Simulation summary

DFT-r2SCAN predicts that IrCu2Zn [I-4m2, no. 119] has a 5d orbital population per Ir atom (occupied states) of 8.5, an occupied Ir 5d band centre relative to EF of -2.38 eV, a 3d orbital population per Cu atom (occupied states) of 9.8, an occupied Cu 3d band centre relative to EF of -2.89 eV, a 3d orbital population per Zn atom (occupied states) of 10 and an occupied Zn 3d band centre relative to EF of -7.25 eV. DFT-r2SCAN predicts that Ra(OH)2·H2O [P21/m, no. 11] has a computed SOC-corrected minimum direct gap of 4.53 eV. DFT-r2SCAN gives ZrWB2 [Amm2, no. 38] an atomic volume of 11.7 A^3/atom. r²SCAN+rVV10 gives Ag2Ti2P2S11 [Pnma, no. 62] a DOS effective mass m*_DOS (holes) of 2.8 m₀, a valence-band effective DOS at 300 K of 1.2e+20 per cm³ and a splitting of the top two valence bands of 0.00 eV. DFT-r2SCAN gives SrLa2IrO6 [P21/c] an EFG tensor eigenvalue Vzz for La of -16.4 ×10²¹ V/m², an EFG asymmetry parameter η at the La site of 0.55, a size of the La NMR quadrupolar coupling CQ of 81.6 MHz, a highest ν_NQR(La) of 16.9 MHz, an EFG tensor eigenvalue Vzz for Sr of -4.17 ×10²¹ V/m² and an EFG asymmetry parameter η at the Sr site of 0.16. r²SCAN+rVV10 predicts that Sr2NiZn [R3m, no. 160] (remark: metallic, and in good metals electrons carry most of the heat) has a bulk-to-shear modulus ratio of 2.49, a longitudinal sound velocity of 3.16 km s⁻¹, a transverse sound velocity of 1.62 km s⁻¹, a mean sound speed of 1.81 km s⁻¹, a θ_Debye of 172 K and a κph,min of 0.36 W/m·K. DFT-r2SCAN predicts that Nb12MoO33 [P1, no. 1] has a bulk modulus K of 170 GPa. DFT-HSE06 predicts that Li2V3WN6 [C2/m, no. 12] has a computed band-gap energy of 0.00 eV. DFT-r2SCAN predicts that HfFe4Ni15 [P4/mmm, no. 123] (remark: metallic, and in good metals electrons carry most of the heat) has a bulk-to-shear modulus ratio of 2.02, a longitudinal sound velocity of 6.03 km s⁻¹, a transverse sound velocity of 3.29 km s⁻¹, a mean sound speed of 3.67 km s⁻¹, a θ_Debye of 488 K and a κph,min of 1.4 W/m·K. r²SCAN+U predicts that MgFeCrO4 [P4122] has a valence-band effective DOS at 300 K of 1.1e+20 per cm³, a ΔE to next VB (same spin) of 0.00 eV and an energy separation between the spin-up and spin-down valence-band maxima of 0.55 eV. DFT-r2SCAN predicts that YCo2Al [Pmma] has a mean imaginary part of the interband dielectric function from 800 to 2500 nm of 41. DFT-r2SCAN predicts that SrMnGa3 [I-4m2] has a 3d orbital population per Mn atom (occupied states) of 5.5, an occupied Mn 3d band centre relative to EF of -3.24 eV, a 4s orbital population per Ga atom (occupied states) of 1.2, an occupied Ga 4s band centre relative to EF of -6.71 eV, a 4p orbital population per Ga atom (occupied states) of 2.6 and an occupied Ga 4p band centre relative to EF of -2.77 eV. DFT-r2SCAN gives TiVMo14 [Cmmm, no. 65] an EFG tensor eigenvalue Vzz for Ti of -0.40 ×10²¹ V/m², an EFG asymmetry parameter η at the Ti site of 0.71, a size of the Ti NMR quadrupolar coupling CQ of 2.41 MHz, a highest ν_NQR(Ti) of 0.489 MHz, an EFG tensor eigenvalue Vzz for V of 0.43 ×10²¹ V/m² and an EFG asymmetry parameter η at the V site of 0.87. DFT-HSE06 gives GaCrF4 [C2/c, no. 15] a largest magnitude of the magnetisation integrated over one Cr-centred atomic sphere of 2.42 μ_B. DFT-r2SCAN gives La2GeSi [Amm2] a mean Bader effective charge QB of La of 1.25 e, a mean Bader effective charge QB of Ge of -1.25 e and a mean Bader effective charge QB of Si of -1.25 e. r²SCAN+rVV10 predicts that Ga2BiAs [P-4m2, no. 115] has a reflection dip wavelength λ_dip of 560 nm and a reflectivity at the dip of 40 %. DFT-r2SCAN gives LuNi5Sn [Pnma, no. 62] a total spin moment M_spin with spin–orbit coupling (SOC) of 1.09 μB per formula unit. DFT-r2SCAN gives MnRuIr4 [Pmmm] an electronic density of states at the Fermi level N(EF) of 0.89 per eV per atom. r²SCAN+rVV10 predicts that La8Sb3AsTe4 [R-3m, no. 166] has an imaginary part of the dielectric constant due to interband transitions at 3 eV of 8.1 and an imaginary part of the dielectric constant due to interband transitions at 5 eV of 8.8. DFT-r2SCAN gives YScCu2Ga2 [P-3m1, no. 164] an EFG tensor eigenvalue Vzz for Y of -4.53 ×10²¹ V/m², an EFG asymmetry parameter η at the Y site of 0.00, an EFG tensor eigenvalue Vzz for Sc of 0.53 ×10²¹ V/m², an EFG asymmetry parameter η at the Sc site of 0.00, a size of the Sc NMR quadrupolar coupling CQ of 2.85 MHz and a highest ν_NQR(Sc) of 0.610 MHz. DFT-r2SCAN predicts that MgHf6Rh5 [Immm, no. 71] has an electronic density of states at the Fermi level N(EF) of 0.57 per eV per atom. r²SCAN+rVV10 predicts that K2TiI4Cl2 [C2/m, no. 12] has a computed band-gap energy of 0.95 eV. r²SCAN+U gives NH4MnF3 [Pnma] a size of the Mn NMR quadrupolar coupling CQ of 11.8 MHz and a highest ν_NQR(Mn) of 3.53 MHz. DFT-r2SCAN predicts that Co4Ni8Pt [C2/m, no. 12] has a slope of ln(magnetic moment) vs. ln(volume) of 0.49 and a bulk modulus of 218 GPa.